Within PBEsol ΔSCF on r2SCAN+rVV10 geometries, a surface Mo atom (bonded to 10 Mo, and to N of the adsorbate; 0.2 Å above the adsorbate-free surface's top heavy atom) beside intact adsorbed Mo(NMe2)4 on clean (110) surface of molybdenum (θ = 0.89 nm⁻²) (remark: its lab check passed, but had no case like this; partly dissociated, with a bond stretched by over 18%) is found to have a Mo 3d5/2 BE (vs. EF, one-point calibration to experiment) of 227.92 eV and a ΔEB(Mo 3d5/2) relative to the substrate line of 0.02 eV.

Within RPBE//r2SCAN+rVV10, the reaction Si4H10(g) → Si2H5* + Si2H5* (dissociative adsorption) at the two atoms of one dimer (bare Si and bare Si) on otherwise H-covered Si(001) with a (2×1) reconstruction (cell cross-section 2.36 nm² parallel to the surface) (remark: r2SCAN+rVV10 missed its lab check on barriers; a lower path may exist) is found to have an activation energy from the adsorbed state of 0.52 eV, a transition state energy with respect to the isolated reactants of 0.86 eV and an overall reaction barrier, maximum energy rise from any state to a subsequent state of 0.86 eV.

Σ3 (111)[1-10] symmetric tilt grain boundary of CsCl-structured RuAl with substitutional Mg on Al sites (solute coverage 1.62 atoms/nm²) was studied in r2SCAN + Landauer transport (remark: this method missed its lab check on pure metals' clean boundaries; may not be converged), where its ΔRA relative to the clean boundary equals -0.12 fΩ m², its AR equals 1.38 fΩ m², its mean electron reflection probability equals 65.7 % and its G/A (Landauer) equals 0.4759 ×10¹⁵ S/m².

Sn on Cd's site in zinc-blende CdTe [F-43m] (in its lowest form at each charge) was studied in DD-r2SCAN (remark: not checked against measurements), where its principal value of the isotropic elastic dipole tensor, P, for q = 0 (positive = expansive) equals 5.3 eV.

Intact adsorbed hexafluoroacetylacetone (enol) on fluorinated monoclinic HfO2(001) surface with 7.6 bridging F atoms per nm² (θ = 0.95 nm⁻²) was studied in r2SCAN on r2SCAN+rVV10 geometries (remark: one of several forms of this termination; the surface is metastable, as it has a lower form; at best metastable, as a reacted form is lower), where its change in the vacuum energy level from the adsorbate-free to the adsorbate-covered surface equals -0.11 eV.

Within PBEsol on r2SCAN geometries, Bi on Ru's site in amorphous Ru37Ta37N26 (mean over sites) (remark: not checked against measurements; a learned potential made the glass; only 2 sites gave a value) is found to have a site-substitution energy against elemental bulk Bi and Ru of 1.62 eV.

Within RPBE//rev-vdW-DF2, Al(C2H5)3I adsorbed on Al-terminated D023-ZrAl3(110) (remark: the same calculation in rev-vdW-DF2 missed its lab check) is found to have a reaction energy to form it from solid aluminum and gaseous CH4, HI and H2 of 3.50 eV.

The band of the Si-O stretch of OH bonded to Si (the lower in wavenumber of 2 such; one mode per cell) at the reacting site after the step O-H* + SiMe2(NMe2)2 → O-SiMe(NMe2)2* + CH4 on amorphous SiO2 surface model (OH coverage = 4.1 nm⁻²) (cell covering 1.5 square nanometres) was studied in r2SCAN+rVV10 (remark: one small patch, and a learned potential made the glass; the product may have lower forms), where its mean bond length ⟨r⟩ of the stretching bonds equals 1.626 angstrom and its longitudinal interatomic force constant (Cartesian IFC) of the bond equals 25.9 eV/Å².

Within rev-vdW-DF2, the band of the O-H stretch of OH bonded to Ga and W (one mode per cell) at the reacting site after the step O-WF5* + H2O → O-WF4(OH)* + HF (earlier: WF6 binds at O-H and loses F as HF) on amorphous InGaZnO4 surface model (OH coverage = 6.9 nm⁻²) (cell covering 1.2 square nanometres) (remark: not checked against measurements; one small patch, and a learned potential made the glass; the product may have lower forms) is found to have an IR intensity per cell with the field normal to the surface of 54 km/mol.

A Zn atom (with a share of the trapped electrons; neighbours O at 1.95, 1.99 and 1.99 Å; nearest metal Zn at 2.38 Å; 2.07 Å from the defect) at an O vacancy (charge 0; the missing O was bonded to 5 Zn; nearest metals Zn at 1.9 Å, Zn at 2.0 Å, Zn at 2.1 Å, Zn at 2.4 Å and Zn at 2.6 Å) in a-GaZnO (Ga:Zn = 1:5) was studied in LAK on r2SCAN geometries (remark: such values missed their lab check; a learned potential made the glass), where its ⁶⁷Zn C_Q equals -14.9 MHz and its electric field gradient asymmetry parameter equals 0.79.

An O atom (bonded to 1 In, 1 Ga and 1 Zn; 3.03 Å from the defect) at an O vacancy holding two H (charge +2; as one H on metal and a hydroxyl; the missing O was bonded to 1 In, 1 Ga and 2 Zn; nearest metals Ga at 1.9 Å, Zn at 2.0 Å, In at 2.6 Å, Ga at 3.3 Å and Zn at 3.5 Å) in amorphous phase of In-Ga-Zn-O with 1:1:4 cation stoichiometry was studied in r2SCAN (remark: not checked against measurements; a learned potential made the glass; the structure isn't a minimum in HSE06; without the cell's charged background, about 0.2 eV higher per unit of positive charge; with the core hole its sign may differ), where its initial-state O 1s core-level shift (CLS) from the mean O binding energy in the defect-free film equals 0.07 eV and its ΔEB(O 1s, initial state) with respect to the same site in the defect-free cell equals 0.20 eV.

diffusion of the Mo vacancy along the coincidence interface of tetragonal MoSi2(110) with Si-terminated 3C-SiC(111) (4:9 coincidence cell, rotation angle 0.1°, SiC strained by -2% and -2.3%) was studied in RPBE (remark: the same calculation in r2SCAN missed its lab check; an idealized interface), where its migration activation energy Ea,m parallel to [-111] equals 3.39 eV, its in-plane diffusion barrier ⊥ [-111] equals 3.39 eV, its minimum migration barrier over directions, relative to the bulk value equals -1.94 eV and its migration barrier in the easiest direction minus the bulk's, plus the segregation energy equals -3.35 eV.

the reaction NiCp(NO)* → Ni(NO)* + (Cp)* on Ni/Si-terminated NiSi(111) precovered with 5.2 Cl per nm² (1.16 nm² cell) was studied in harmonic transition-state theory on RPBE//rev-vdW-DF2 (remark: the saddle has no imaginary mode on a rigid slab; the surface itself rearranges; the layer rearranges into a higher form than its reference, and a lower one may exist; the search may have missed a lower arrangement of the layer; a lower path may have been missed; DFT didn't follow the whole path; may be too fast, as any rise to the separated fragments isn't counted), where its log10 of the probability of reaction per impinging gas molecule at 300 °C, provided the layer does not block it equals -28.0.

Within DD-r2SCAN, C on Si's site in β-Si3N4 [P63/m] (net spin 1 μB at charge -1 and 0 μB at charge -2) (remark: one charge is never the lowest (negative U); from an extrapolated curve; such barriers missed their lab check, and real ones can be far lower) is found to have a classical barrier for hole capture at charge state -2 (configuration-coordinate diagram) of 1.89 eV.

The 14 Ga atoms in amorphous In-Ga-Zn oxide (In:Ga:Zn = 2:1:2) (defect-free, quenched sample 7) was studied in r2SCAN (remark: not checked against measurements; a learned potential made the glass), where its initial-state Ga 1s XPS shift (std. dev. over atoms) equals 0.16 eV, its minimum initial-state ΔBE(Ga 1s) referenced to the average BE equals -0.35 eV and its maximum initial-state Ga 1s binding-energy shift relative to the mean over these atoms equals 0.24 eV.

An O atom (bonded to 2 In and 1 Ga at 1.83 to 2.15 Å) in amorphous phase of In-Ga-Zn-O with 2:3:1 cation stoichiometry (pristine, quenched model 5) was studied in r2SCAN (remark: such values missed their lab check; a learned potential made the glass), where its ¹⁷O quadrupole coupling C_Q (eQV_zz/h) equals 6.18 MHz and its electric field gradient asymmetry parameter equals 0.12.

Within DD-PBE0 on HSE06 geometries, the (Li_{Mg} + Ga_{Mg}) complex in magnesium oxide (charge +1, spin 1/2, about Cs symmetry, nucleus: Li with 6 O at 1.96 to 2.31 Å, part of the defect, 2.31 Å from the atom with the most spin) (remark: HSE06, which gave the structure, may spread the hole too far) is found to have a contact hyperfine coupling to the lithium-7 nucleus of -5.37 MHz, a dipolar HFCC A_dip of ⁷Li (A∥ = A_iso + 2A_dip) of 2.32 MHz, a CQ(⁷Li) of -0.08 MHz and a ∫(ρ↑ − ρ↓) dV over the atom's Voronoi cell of 0.001 electrons.

Within RPBE, C at the Σ5 (310)/[001] symmetric tilt GB in body-centred cubic Ta (A = 1.04 nm² per solute) (remark: only its sign in r2SCAN was checked against measurements; the cut leaves faces that lie above the crystal's plain ones) is found to have a Rice-Wang change in cleavage work per impurity atom (negative when embrittling), impurity at its minimum-energy site on either cleaved surface of 0.20 eV.

Within r2SCAN, an O atom (bonded to 2 In and 2 Zn at 2.01 to 2.21 Å) in amorphous In-Zn oxide (In:Zn = 1:5) (defect-free, quenched sample 4) (remark: such values missed their lab check; a learned potential made the glass) is found to have a ¹⁷O quadrupole coupling C_Q (eQV_zz/h) of 2.48 MHz and an electric field gradient asymmetry parameter of 0.65.

a pair of identically oriented GaSe monolayers undergoing interlayer slip from AbbA BccB to AbbA CaaC stacking (P⊥ = 1 GPa, sites bottom → top, anions uppercase) was studied in r2SCAN+rVV10 (remark: this method missed its lab check), where its shear domain-wall width w from the Frenkel-Kontorova (FK) model equals 3.58 nm.

One NH3 molecule in a-SiCN:H (21 at.% H, Si46N32C26H28) (at one cell's bottleneck, in a ring of 7 Si, 2 C and 5 N atoms, centred 1.33 Å from the nearest atom of the undisturbed glass, closest contact H to H 1.70 Å) was studied in r2SCAN on r2SCAN+rVV10 geometries (remark: not checked against measurements; the glass is a bond-switching model; bonds of the glass change; for the intact gas, which may also react with the glass; counted from a lower form of the glass; a lower path may be missing), where its overall permeation barrier along the optimal minimum-energy path (MEP) through the glass, referenced to the isolated gas species equals 2.89 eV and its diffusion activation energy ED (maximum along the most favourable pathway through the glass, measured from the most stable site) equals 3.50 eV.

Within r2SCAN + transition-state theory with a kT/h prefactor, a silicon dangling bond back-bonded to three oxygen atoms near the interface of SiO2 with Si0.75Ge0.25(110) coherently strained to Si (4.3 Å into the amorphous SiO2 from interface 2, total charge 0, reaction: Si-H + HF → Si-F + H2) (remark: one path at one site in one model; not checked against measurements) is found to have a base-10 logarithm of the zero-point-corrected forward rate in s⁻¹ at 125 °C of -5.3 and a base-10 logarithm of the zero-point-corrected forward rate in s⁻¹ at 400 °C of 2.4.

Within RPBE, diffusion of the Ti self-interstitial in bulk rock-salt TiN (remark: not checked against measurements) is found to have an activation barrier for migration of 0.15 eV.

The band of the La-O stretch of O bonded to La and Mo (mixed with the antisymmetric La-O stretch of O bonded to three La and Mo; the lower in wavenumber of 2 such; 2 modes per cell) at the reacting site after the step MoO2Cl2 → MoO2Cl* + Cl* on pristine hexagonal La2O3(0001) (cell covering 1.2 square nanometres) was studied in PBEsol (remark: such values missed their lab check in r2SCAN+rVV10; the product may have lower forms), where its intensity-weighted band center in the harmonic approximation equals 326 1/cm.